r2SCAN run on YNb4TcRu4 (space group P4/mmm) (remark: the magnetic order is undecided) finished: maximum local magnetic moment = 0.25 μB, volume magnetization μ0M = 0.06 T, magnitude of the spin polarisation P at the Fermi energy = 16 %, FM stabilisation energy against the most favourable competing order = -1 meV per magnetic atom
r2SCAN run on Li2MgAu3 (space group P4/mmm) finished: electrical resistivity at 300 K = 7.5 μΩ·cm
r²SCAN+D4 run on antimony(III) chloride (space group R-3) finished: atomic volume = 34.7 Å3/atom
HSE06 run on MgCdTi2O6 (space group R3) finished: formation enthalpy = -2.73 eV per atom